Computed values

| Crystal | Space group | System | Functional | Remark | ΔE_sub [eV] |
|---|---|---|---|---|---|
| monoclinic As4 Ca1 Hf1 Y2 | No. 10 | bismuth at the calcium position (Bi_Ca), on 1 of 4 sublattice sites | r²SCAN | - | 3.32 |
| tetragonal Ag1 Al1 In4 Te8 | No. 111 | bismuth at the tellurium position (Bi_Te) (next to 1 Ag and 2 In), on 1 of 16 sublattice sites | r2SCAN+rVV10 | doubtful: it includes the strain energy of another functional's geometry | 1.17 |
| trigonal TaSi₂ (tantalum disilicide) | No. 153 | molybdenum at the tantalum position (Mo_Ta), on 1 of 9 sublattice sites | SevenNet-l3i5 (machine-learned potential) | - | 0.04 |
| trigonal Au1 Cu1 Sn2 | No. 156 | indium at the tin position (In_Sn) (site 4 of 8), on 1 of 24 sublattice sites | HSE | doubtful: it includes the strain energy of another functional's geometry | -0.19 |
| monoclinic Ba2 O9 Sr1 Ti3 | No. 8 | calcium at the barium position (Ca_Ba), on 1 of 4 sublattice sites | PET-MAD-S 1.6 (machine-learned potential) | - | 0.26 |
| triclinic Ag₂Cr₂O₇ (silver(I) dichromate) | No. 2 | tungsten at the chromium position (W_Cr) (site 1 of 2), on 1 of 8 sublattice sites | GGA-PBEsol | doubtful: the cells may differ in a second way, such as a distortion that only some of them made, so their differences needn't come from the stated change | -0.92 |
| tetragonal Ba7 Bi3 O2 | No. 139 | antimony at the bismuth position (Sb_Bi) (9-fold site), on 1 of 6 sublattice sites | GGA-PBEsol | - | -0.24 |
| orthorhombic Cs2 Pt3 Se4 | No. 69 | bromine at the selenium position (Br_Se), on 1 of 16 sublattice sites | SevenNet-l3i5 (machine-learned potential) | - | 0.45 |